DFT results

At the PET-OMat-S (machine-learned potential) level, Sn2Ge3SSe4 (space group Cm) (remark: without LO-TO splitting) shows a maximum zone-center phonon frequency (no LO-TO splitting) of 227 1/cm.